[DD-PBE0 on HSE06 geometries] hexagonal germania, fluorine atom occupying an oxygen lattice site neighboring a germanium vacancy, charge 0, spin 1/2, about C1 symmetry, nucleus: Ge with 4 O at 1.74 to 1.77 Å, 1.77 Å from the atom with the most spin: ⁷³Ge quadrupolar coupling constant = 5.22 MHz, atomic spin population (Voronoi partitioning) = -0.005 electrons
[r2SCAN ΔSCF on r2SCAN+rVV10 geometries] clean m-ZrO2(-111), C atom (bonded to 2 O and C, and to O of the surface) of intact adsorbed CF3COOH, coverage 0.75 per nm² (remark: its lab check passed, but had no case like this; at best metastable, as a reacted form is lower; a bond of the surface opens): C 1s BE (vs. E_vac of the adsorbate-free surface, one-point calibration to experiment) = 294.63 eV
[LAK on r2SCAN geometries] amorphous Ga-Zn oxide (Ga:Zn = 2:1), Ga atom (neighbours O at 1.87, 1.88 and 1.93 Å; nearest metal Zn at 2.83 Å; 1.86 Å from the defect) with the most spin in its sphere at an O vacancy (charge +1; the missing O was bonded to 2 Ga and 1 Zn; nearest metals Ga at 1.9 Å, Zn at 2.2 Å, Ga at 2.7 Å, Ga at 3.1 Å and Ga at 3.3 Å) (remark: not checked against measurements; a learned potential made the glass; the isotropic part lacks core polarization; this form is never the stable one in HSE06): isotropic hyperfine parameter for ⁶⁹Ga = 2989 MHz, smallest-magnitude principal component of the ⁶⁹Ga HFC tensor = 2915 MHz, ⁶⁹Ga hyperfine tensor eigenvalue of second-largest magnitude = 2917 MHz, principal ⁶⁹Ga HFCC (largest in magnitude) = 3134 MHz
[RPBE//rev-vdW-DF2] reaction SiCl3OC(CH3)(CHC(CH3)(O))* ⟶ acac* + SiCl3* on a ScSi(010) slab terminated by Sc and Si (cell axes ordered c < a < b), acac: acetylacetonate (remark: a lower, chelated state may have been missed; the path may rise further; it probably has a faster way to split; only an estimate, as no saddle converged): intrinsic activation energy of the surface step, from the adsorbed reactant = 0.11 eV